Simulation summary

We ran GGA-PBEsol on TaWS₃Se (space group P3m1) and found that its electronic density of states near the Fermi level (within about 0.4 eV) is 0.345 states/eV per atom.

We ran r²SCAN+SOC on V3WTi2C6 (space group P-3m1) (on the lattice of Ta3WTi2C6) and found that its electronic density of states near the Fermi level (within about 0.4 eV) is 0.508 states/eV per atom.